First-principles data

WC predicts that MnCoAl [I4mm] has a N(E) within ~0.2 eV of E_F of 0.970 states/eV per atom, an average Fermi velocity of 2.037 10⁵ m/s, a spin polarization near the Fermi level of 38.14 % and a largest local spin magnetic moment μ_spin of 1.972 Bohr magnetons.

DFT-PBEsol gives Ca2CeIn9 [I4/mmm] a V/N of 24.8 Å3/atom.

hybrid DFT (HSE06) gives AuSbTe2 [Cmmm] a N(E) within ~0.2 eV of E_F of 0.323 states/eV per atom.

PET-OMat-S (machine-learned potential) gives ordered Ba0.5Ca0.5AgAs [P-3m1] (ε = +1.5% along [11-20], all other strain components zero) an energy difference ΔE with respect to the unstrained lattice of 1.966 meV atom⁻¹ and a uniaxial stress (+ tensile, − compressive) of 1.616 GPa.